polar orthorhombic HfO2 (space group Pca21, no. 29), H–Si defect pair (H(i)–Si(Hf)), charge -1, C1 symmetry, local vibrational mode: the highest of 6, mainly a stretch of Si-H / PBEsol at r2SCAN's lattice / harmonic wavenumber 2597 cm-1
Si(001)-2×1 with all other surface sites capped by H, band of the symmetric Ge-H stretch of GeH3 bonded to Ge (2 modes per cell) at the reacting site after the step Ge2H6(g) → GeH3* + GeH3* (at neighbouring atoms of two dimers in one row (bare Ge and bare Ge)), simulation cell of 2.4 nm² / r2SCAN+rVV10 (remark: the product may have lower forms) / harmonic wavenumber (intensity-weighted mean) 2120 cm-1 / anharmonic wavenumber (Morse estimate) 2041 cm-1 / harmonic wavenumber with D in place of H 1502 cm-1
Si3N4(0001) (β phase, clean surface), band of the symmetric C-H stretch of CH3 bonded to N (3 modes per cell) at the reacting site after the step Hf(NEtMe)4 → Hf(NEtMe)3* + NEtMe*, simulation cell of 1.5 nm² / rev-vdW-DF2 (remark: such values missed their lab check in r2SCAN+rVV10; the product may have lower forms) / harmonic wavenumber (intensity-weighted mean) 2879 cm-1
amorphous SiO2 with 4.1 OH per nm², band of the antisymmetric C-H stretch of CH2 bonded to C and N (2 modes per cell) at the reacting site before the step O-H* + O-Hf(NEtMe)3* → (O)2Hf(NEtMe)2* + HNEtMe (earlier: Hf(NEtMe)4 binds at O-H and loses NEtMe as HNEtMe), 1.5 nm² cell / r2SCAN+rVV10 (remark: such values missed their lab check in r2SCAN+rVV10; one small patch, and a learned potential made the glass) / harmonic wavenumber (intensity-weighted mean) 2965 cm-1 / anharmonic wavenumber (Morse estimate) 2828 cm-1 / harmonic wavenumber with D in place of H 2199 cm-1
sapphire (Al2O3), H–Ca defect pair (H(i)–Ca(Al)), charge 0, C1 symmetry, local vibrational mode: the highest of 2, mainly a stretch of O-H / r2SCAN meta-GGA / harmonic wavenumber 3413 cm-1 / harmonic wavenumber (D in place of the defect's H) 2481 cm-1 / harmonic wavenumber (¹⁸O in place of ¹⁶O at an O 0.98 Å from the defect's H) 3403 cm-1